Calculations on Ru_Pd in PdSe2 (palladium diselenide) [Pbca, orthorhombic] (1 of 8 replaced) with HSE yield a computed gap between the highest occupied and lowest unoccupied levels of 0.000 eV.
Calculations on a 2D slab of Y2CI2 [P-3m1, trigonal] (layer number N = 1) with SevenNet-l3i5+D3(BJ) (machine-learned potential) yield a cleaving energy of 0.32 J m-2.